Simulation summary

lithium tetrafluoroberyllate (Cmcm, orthorhombic)
functional: r2SCAN+rVV10
minimum optical vibrational frequency: 102 cm⁻¹
maximum phonon frequency ω_max at Γ (with NAC): 979 cm⁻¹
total hyperbolic bandwidth: 575 cm⁻¹
lowest polar transverse optical phonon frequency ω_TO: 136 cm⁻¹

CaY₅Cu₂Zn₂ (P4/mmm, tetragonal)
functional: r2SCAN
minimum optical vibrational frequency: 36 cm⁻¹
ω_max(Γ) without LO-TO splitting: 163 cm⁻¹
ν(Ca) for oscillation in unison with its own images: 105 cm⁻¹

uranyl metavanadate (C2/m, monoclinic)
functional: r2SCAN+rVV10
minimum optical vibrational frequency: 26 cm⁻¹
maximum phonon frequency ω_max at Γ (with NAC): 1042 cm⁻¹

TlInCl2 (Fm-3m)
functional: r2SCAN+rVV10
minimum optical vibrational frequency: 25 cm⁻¹
maximum phonon frequency ω_max at Γ (with NAC): 169 cm⁻¹